Q: What does PET-OMat-S (machine-learned potential) give for Sc₂SnS₄ (scandium tin sulfide) (P4/mmm, #123)?
A: The single-crystal elastic constant C44 is 26.41 GPa and the Hill-averaged Poisson ratio is 0.254.

Task: estimate the r2SCAN result for a Br_Se center (site 1 of 4) in HfSeTe (P3m1, #156) (1 out of 16).
Answer: electronic DOS in a window of about ±0.4 eV centered on the Fermi energy 0.234 states/eV per atom

Q: What does HSE06 give for MgAl2Se2S2 (C2)?
A: The calculated band gap is 3.57 eV.

Task: estimate the v2-sregTM result for the (112̄0) surface of TiPt₃Si₆ (titanium platinum silicide) (P3m1, #156) (film thickness 7.6 Å).
Answer: calculated band gap 0.00 eV

Q: What does BLYP give for intermetallic WFe₂Al (P4/mmm, #123)?
A: The electronic DOS in a window of about ±0.2 eV centered on the Fermi energy is 0.937 states/eV per atom and the mean Fermi speed is 2.692 10⁵ m/s.

Q: What does PBEsol+SOC give for VSnO4 (Cmmm)?
A: The net spin moment is 0.17 Bohr magnetons per atom.

Task: estimate the HSE06 result for a neutral v_Si center (next to 4 Mo, 6 Si, 1 Ta and 1 Ti) in TiMo₂TaSi₄ (titanium molybdenum tantalum silicide) (Pmm2, #25) (calculated in a cell of 32 atoms).
Answer: electronic DOS in a window of about ±0.4 eV centered on the Fermi energy 0.387 states/eV per atom

Task: estimate the r²SCAN+rVV10+SOC result for a N_Se center (site 2 of 3) in Y₆AsSe₅ (C2/m, #12) (1 out of 15).
Answer: electronic DOS in a window of about ±0.4 eV centered on the Fermi energy 0.397 states/eV per atom

Task: estimate the r2SCAN result for intermetallic Co₅Pt₄Ni₄(100) (I4/m, #87) (film thickness 9.2 Å).
Answer: mean NN distance 2.449 Å, slab thickness d between the centres of the outermost atoms 8.834 Å and shortest interatomic distance d_min 2.370 Å

Task: estimate the MS-PBEl result for a Sb_Mo center (site 3 of 3) in W₃Mo₃Cr₂N₈ (tungsten molybdenum chromium nitride) (P3m1, #156) (Sb doping level: 11.1%) (remark: doubtful: the cells may be in different spin or electronic states, so their differences needn't come from the stated change).
Answer: electronic DOS in a window of about ±0.4 eV centered on the Fermi energy 0.346 states/eV per atom, spin polarisation of the electronic states near the Fermi level -3.94 %, total magnetic moment per cell 5.403 μ_B and maximum atom-resolved spin moment 2.113 μ_B

Task: estimate the EAM (force field) result for intermetallic Zr₆PtPd (I4/mmm, #139).
Answer: average volume per atom 21.5 Å³/atom

Task: estimate the WC result for a neutral Mn_Cu center (site 1 of 2) in intermetallic MnAuCu₆ (P6̄m2, #187) (24-atom supercell, referenced to the pure elements) (remark: not the ground state; doubtful: it includes the strain energy of another functional's geometry).
Answer: formation energy E_f 0.44 eV